DFT results

r2SCAN run on TiSbO₄ (space group P1̄) finished: bulk elastic modulus = 134 GPa
r2SCAN run on Pb₃NiSc₅ (space group P6₃/mcm) finished: bulk elastic modulus = 73 GPa
r2SCAN run on Cr₃Mo (space group Cmcm) finished: bulk elastic modulus = 144 GPa
r²SCAN+U+rVV10 run on CaCu3Fe2Sb2O12 (space group Pn-3) finished: bulk elastic modulus = 209 GPa
r²SCAN+rVV10 run on ordered HgSe₀.₈S₀.₂ (space group R3m) finished: bulk elastic modulus = 55 GPa
r2SCAN run on ReNbTaB₄ (space group Imm2) finished: bulk elastic modulus = 307 GPa
r2SCAN run on β1-Ni₃Si finished: bulk elastic modulus = 241 GPa
r2SCAN run on Al₂Mo₃Nb₃ (space group Pmm2) finished: bulk elastic modulus = 198 GPa
r²SCAN+rVV10 run on Ti₂P₂O₁₂S (space group Pc) finished: bulk elastic modulus = 57 GPa
r²SCAN+rVV10 run on C₂H₅N₃S₂ (space group P2₁) finished: bulk elastic modulus = 19 GPa
r²SCAN+rVV10 run on CdAgF₃ (space group R3c) finished: bulk elastic modulus = 61 GPa
r²SCAN+rVV10 run on beta-CdP2 (space group P43212) finished: bulk elastic modulus = 65 GPa
r2SCAN run on AuCaSr₃ (space group Cm) finished: bulk elastic modulus = 17 GPa
r2SCAN run on Na4GaAl2Si3O12I (space group Cc) finished: bulk elastic modulus = 61 GPa
r2SCAN run on mullite-type Mn₂YO₅ finished: bulk elastic modulus = 180 GPa
PBEsol run on La₄SbTe₂ (space group I4̄2d) finished: bulk elastic modulus = 64 GPa
r2SCAN run on Os₄TaSc₃ (space group Im3̄m) finished: bulk elastic modulus = 214 GPa
r²SCAN+rVV10 run on GaCoLa₂O₆ (space group R3̄) finished: bulk elastic modulus = 202 GPa
r2SCAN run on V4AlC3 MAX phase (space group P63/mmc) finished: bulk elastic modulus = 232 GPa
r2SCAN run on GaMg₈ (space group I4/mmm) finished: bulk elastic modulus = 42 GPa
r2SCAN run on SnZnAg₆ (space group Pmm2) finished: bulk elastic modulus = 95 GPa
r²SCAN+rVV10 run on SnCdLi₂S₄ (space group Pmn2₁) finished: bulk elastic modulus = 42 GPa
r2SCAN run on Nb4Pd5 (space group I4/mmm) finished: bulk elastic modulus = 198 GPa
r2SCAN run on Al₃NiY₃Ge₂ (space group P6̄2m) finished: bulk elastic modulus = 92 GPa
r²SCAN+U run on Co₄K₁₀O₉ (space group P1) finished: bulk elastic modulus = 37 GPa
r2SCAN run on InNi₃N (space group Pm3̄m) finished: bulk elastic modulus = 203 GPa
r2SCAN run on Pd₂TlS₃ (space group P3̄m1) finished: bulk elastic modulus = 34 GPa
r2SCAN run on Al₆Sr₅ (space group P6̄m2) finished: bulk elastic modulus = 37 GPa
r²SCAN+rVV10 run on CdMg₂O₃ (space group Immm) finished: bulk elastic modulus = 160 GPa
r2SCAN run on W₅V₃ (space group P4/mmm) finished: bulk elastic modulus = 274 GPa
r2SCAN run on Tc₂Cr₃InSe₈ (space group R3̄m) finished: bulk elastic modulus = 78 GPa
r2SCAN run on Mo₂SmLiO₈ (space group P2/c) finished: bulk elastic modulus = 87 GPa